Task: estimate the r²SCAN+rVV10 result for a Cl atom (bonded to Zr of the surface; accepting an H bond from O) of reacted SiHCl3 (split into Cl2HSi (on O and Zr) and Cl (on Zr)) on hydroxylated (-111) face of monoclinic-phase ZrO2 bearing 4.5 bridging OH groups per square nanometer (θ = 0.75 nm⁻²) (remark: other products may be lower).
Answer: r(Cl_ads–Zr_surf) 2.66 Å, H···A hydrogen-bond length (accepted from O) 2.53 Å and perpendicular height above the outermost heavy atom of the adsorbate-free substrate 0.6 Å

Task: estimate the r²SCAN+rVV10 result for a Cl atom (in Cl2HOZr; bonded to Zr; one of 2 alike) of the adsorbed product of the step O-ZrCl3* + H2O → O-ZrCl2(OH)* + HCl (earlier: ZrCl4 binds at O-H and loses Cl as HCl) on (101)-oriented α-cristobalite SiO2 with a single-silanol surface concentration of 4.9 × 10¹⁴ cm⁻² (θ = 0.61 nm⁻²) (remark: the product may have lower forms).
Answer: d(Cl–Zr) 2.36 Å and perpendicular height above the outermost heavy atom of the adsorbate-free substrate 2.9 Å

Q: What does r²SCAN+rVV10 give for a Cl atom (bonded to Zr, and to Hf of the surface; one of 2 alike) of intact adsorbed ZrCl4 on (-111)-oriented monoclinic HfO2 after surface hydroxylation (2.3 × 10¹⁴ terminal and 2.3 × 10¹⁴ bridging OH groups/cm²) (θ = 0.76 nm⁻²) (remark: at best metastable, as a reacted form is lower; a bond of the surface opens)?
A: The d(Cl–Zr) is 2.68 Å, the r(Cl_ads–Hf_surf) is 2.60 Å and the perpendicular height above the outermost heavy atom of the adsorbate-free substrate is 0.9 Å.